oxygen vacancy in a stack of a-Al2O3 between two TaN(001) electrodes, 8.8 Å from the electrode's outer plane at interface 2, in the amorphous Al2O3, at a site bonded to 3 Al, 8.0×10¹³ per cm²
functional: LAK
remark: one site in one model; includes another atom's leaving its site; includes a wider rearrangement of the stack; not checked against measurements
formation energy at the metal gate Fermi level, chemical potential from O2 molecules: 6.06 eV
O transfer energy from this site to the nearer interface (negative = favourable): 0.55 eV

beta-trisilicon tetranitride [P63/m, #176], Mg_Si center, charge 0, Cs symmetry, local vibrational mode: the 6th highest of 6, mostly of atoms other than the defect's Mg, in a phonon gap
functional: r2SCAN
remark: its lab check passed, but had no case like this; a nearby empty level may soften the modes too much; may lie within the host's longitudinal optical band
change in harmonic vibrational wavenumber when magnesium-26 replaces magnesium-24 in the defect center: -1.9 1/cm

an adlayer of N(CH3)3 on Al/Sc-terminated Al3Sc(111), 1.16 nm² cell
functional: r2SCAN+rVV10//rev-vdW-DF2
remark: not checked against measurements
average binding energy per adsorbate at 0.9 per nm², with negative meaning bound: -1.10 eV
average binding energy per adsorbate at 1.7 per nm², with negative meaning bound: -1.03 eV
average binding energy per adsorbate at 2.6 per nm², with negative meaning bound: -0.97 eV
average binding energy per adsorbate at 3.4 per nm², with negative meaning bound: -0.93 eV

amorphous SiO2 with 4.1 OH per nm², dicarbonyl(cyclopentadienyl)cobalt adsorbed, 1.45 nm² cell
functional: transition-state theory on rev-vdW-DF2//r2SCAN+rVV10
remark: not checked against measurements; one patch of a glass that a learned potential made; the slab has a lower form
activation energy for molecular desorption from the Arrhenius equation at 250 °C: 0.70 eV
base-10 logarithm of the rate constant for desorption of the intact molecule in s⁻¹ at 150 °C: 9.1
base-10 logarithm of the rate constant for desorption of the intact molecule in s⁻¹ at 250 °C: 10.7
base-10 logarithm of the rate constant for desorption of the intact molecule in s⁻¹ at 350 °C: 11.8
base-10 logarithm of the rate constant for desorption of the intact molecule in s⁻¹ at 450 °C: 12.5

Ti(NH)F adsorbed on the N/Ti termination of TiN(100)
functional: rev-vdW-DF2
d(Ti_ads–N_surf), shortest: 1.88 Å
shortest bond from adsorbate Ti to surface Ti: 2.83 Å
d(F_ads–Ti_surf), shortest: 2.20 Å
d(N_ads–Ti_surf), shortest: 2.07 Å
intramolecular Ti–F bond length of the adsorbed species: 1.94 Å
intramolecular Ti–N bond length of the adsorbed species: 1.85 Å

adsorbate-free TiN(100) paired with non-crystalline SiO2 bearing 4.1 OH per square nanometre, initial uptake of tricarbonyl(trimethylenemethane)ruthenium after the inhibitor butanal (100 Pa; a full layer wherever it stays), precursor at 10 Pa
functional: transition-state theory on r2SCAN+rVV10 (no better than guessing on published processes)
remark: this method missed its lab check on sticking probabilities; first steps on ideal surfaces, not a film's selectivity; one patch of a glass that a learned potential made; the limits are for a further step that takes 1 s or no time; the reference surface relaxed to a lower form; the slab has a lower form; this approach missed its lab check on selectivity; uptake on TiN(100) is rough
lower limit of log10 of the uptake rate on TiN(100) over that on SiO2 at 250 °C: -20.7
lower limit of log10 of the uptake rate on TiN(100) over that on SiO2 at 350 °C: -19.1
upper limit of the common logarithm of the ratio of the uptake rate on the (100) surface of TiN to that on SiO2 at 250 °C: -17.8
upper limit of the common logarithm of the ratio of the uptake rate on the (100) surface of TiN to that on SiO2 at 350 °C: -13.1

the gas-phase reaction SiCl(CH3)3 + cyclo[OSiH2OSiH2OSiH2] → Si(CH3)3(OSiH2OSiH2OSiH2Cl), second reactant: a molecular model of a siloxane ring of three Si; surface modeled: silica
functional: transition-state theory with Eckart tunneling on r2SCAN-D4//ωB97X-D3(BJ)
remark: not checked against measurements; part of the path wasn't followed, so the barrier may be higher
log10 k at 100 °C (high-pressure limit, k in cm³ molecule⁻¹ s⁻¹): -36.0
log10 k at 200 °C (high-pressure limit, k in cm³ molecule⁻¹ s⁻¹): -31.6
log10 k at 300 °C (high-pressure limit, k in cm³ molecule⁻¹ s⁻¹): -28.7
log10 k at 400 °C (high-pressure limit, k in cm³ molecule⁻¹ s⁻¹): -26.6

amorphous In-Ga-Zn oxide (In:Ga:Zn = 3:1:2), O atom (bonded to 1 In, 1 Ga and 2 Zn; 3.13 Å from the defect) at an O vacancy holding one H (charge +1; as H on metal; the missing O was bonded to 2 In and 2 Zn; nearest metals Zn at 1.9 Å, In at 2.1 Å, In at 2.9 Å, Zn at 3.1 Å and Ga at 3.1 Å)
functional: r2SCAN
remark: such values missed their lab check; a learned potential made the glass; the sign means little, as η is near 1
oxygen-17 quadrupolar coupling C_Q: 3.29 MHz
EFG asymmetry parameter η: 0.94

isolated Cr_ad on θ-TaN(0001) (clean, Ta termination)
functional: transition-state theory on rev-vdW-DF2
remark: the same calculation in r2SCAN+rVV10 missed its lab check on barriers
per-path rate constant for hopping in the lowest-barrier direction at 25 °C: 2e+10 s⁻¹
per-path rate constant for hopping in the lowest-barrier direction at 100 °C: 5e+10 s⁻¹

gas-phase reaction Pb(OH) → Pb + OH
functional: PBE0-D3(BJ)
remark: not checked against measurements; spin-orbit coupling is treated only roughly
BDE at 298 K: 261.0 kJ mol⁻¹
reaction entropy change at 298 K, 1 bar: 91 J/(mol K)

gas-phase ion-pair formation e⁻ + ZrCl(OEt) → ZrCl⁺ + OEt⁻ + e⁻
functional: PBE0-D3(BJ)//ωB97X-D3(BJ)
remark: not checked against measurements; a ground state's spin is unsure
0 K thermochemical limit for the reaction: 10.17 eV

amorphous In-Ga-Zn-O (In:Ga:Zn = 2:1:1), In atom (neighbours O at 2.13, 2.20, 2.22, 2.33 and 2.34 Å; H at 1.75 Å; nearest metal Zn at 3.03 Å; 1.75 Å from the defect) at interstitial H (charge -1; as H on metal; nearest metals In at 1.8 Å, Ga at 2.6 Å, Zn at 2.7 Å, Zn at 2.7 Å and In at 2.7 Å)
functional: LAK on r2SCAN geometries
remark: such values missed their lab check, which had only other elements; a learned potential made the glass; usually not the lowest form at this charge; includes a lasting rearrangement of the glass
C_Q(¹¹⁵In): -396 MHz
EFG asymmetry parameter η: 0.57

the aqueous equilibrium [In(C2O4)(H2O)4]⁺ ⇌ [In(C2O4)(OH)(H2O)3] + H⁺, ligand, in any protonation state: oxalate
functional: LC-ωPBE-D3(BJ)/SMD//B3LYP-D4 with no outer waters and a literature proton hydration energy
remark: the same calculation in ωB97M-V/SMD missed its lab check; the method's mean absolute error on like measurements is 4.1 log units
−log₁₀ Ka (T = 25 °C): 2.3

gaseous BCl2(AsH3), name: (arsine)dichloroboron
functional: ωB97M-V without VV10//ωB97X-D3(BJ)
remark: not checked against measurements
mean static electronic polarizability volume α′: 12.7 Å³

cleavage of hydrogen from surface-bound HCO, with CO and H both staying adsorbed, on NbSi2(10-12) terminated by silicon
functional: optB88-vdW//rev-vdW-DF2
remark: the same calculation in rev-vdW-DF2 missed its lab check; the surface itself rearranges
activation energy (Ea) relative to the adsorbed reactant state: 1.12 eV

monolayer H-terminated Si(111) (one H per top Si atom) after adsorbing 2.6 HF molecules per nm², 1.15 nm² cell
functional: r2SCAN+rVV10
remark: a rebuilt layer, which a real surface needn't reach; this method missed its lab check on level shifts
valence band maximum of the slab relative to vacuum: -5.47 eV
LUMO energy of the slab with respect to the vacuum level: -4.08 eV

gas-phase dissociative ionization e⁻ + MoCl4(PMe3) → MoCl4⁺ + PMe3 + 2 e⁻
functional: B2GP-PLYP-D3(BJ)//ωB97X-D3(BJ)
remark: not checked against measurements
0 K thermochemical limit for the reaction: 10.21 eV

LaRuGe3 [I4mm], r2SCAN structure
functional: r2SCAN + Boltzmann transport with a constant mean free path
remark: this method missed its lab check; the bands' parts of the mean Hall coefficient nearly cancel, so unequal scattering could change even its sign
weak-field ordinary Hall coefficient at 295 K with the magnetic field along the a axis: 0.014 ×10⁻¹⁰ m³/C
ordinary Hall resistivity per unit field ρH/B at 295 K for weak B along c (negative for electron-like conduction): 1.80 ×10⁻¹⁰ m³/C
low-field ordinary Hall constant at 295 K, averaged over field directions (positive if hole-like): 0.608 ×10⁻¹⁰ m³/C

gas-phase dissociation Rh(EtCp)(C2H4) → Rh(EtCp) + C2H4
functional: r2SCAN-D4//ωB97X-D3(BJ)
remark: not checked against measurements
bond dissociation energy at 0 K: 2.16 eV

SiGe (F-43m) with Al on 1.56% of the Si sites (3.7×10²⁰ cm⁻³), ordered alloy, periodic array of neutral dopants, at the undoped r2SCAN lattice, no spin-orbit coupling
functional: r2SCAN
remark: the same calculation in HSE06 missed its lab check
calculated shift in bandgap energy from the undoped to the doped crystal (host-like band edges): -0.035 eV

gas-phase dissociative ionization e⁻ + Ta(NtBu)(NH2)2 → Ta(NtBu)(NH2) + NH2⁺ + 2 e⁻
functional: B2GP-PLYP-D3(BJ)//ωB97X-D3(BJ)
remark: not checked against measurements; spin-contaminated
0 K thermochemical limit for the reaction: 15.65 eV

gaseous BBr2I⁻, doublet, anion of: dibromoiodoborane
functional: ωB97X-D3(BJ)
Hirshfeld charge q(B): -0.17 e
Hirshfeld charge on each Br atom: -0.27 e
Hirshfeld charge q(I): -0.29 e
net Hirshfeld spin population at the B site: 0.65
integrated spin density on each Br atom (Hirshfeld partitioning): 0.11
net Hirshfeld spin population at the I site: 0.13

polar Pca2₁ phase of Hf0.5Zr0.5O2 with 18.8 cat.% Ti, stress-free, one quasi-random Hf13Zr13Ti6O64 cell, lowest unconstrained path found for polarization reversal in 32 formula units
functional: LDA
remark: not checked against measurements
polarisation switching barrier: 32.4 meV per formula unit

w-ZnO:Ca with Ca at 25% of cation sites, stress-free, one quasi-random Zn36Ca12O48 cell, single domain
functional: r2SCAN
remark: not checked against measurements
second-order elastic constant C11: 172 GPa
second-order elastic constant C12: 113 GPa
second-order elastic constant C13: 100 GPa
second-order elastic constant C33: 136 GPa
second-order elastic constant C44: 35 GPa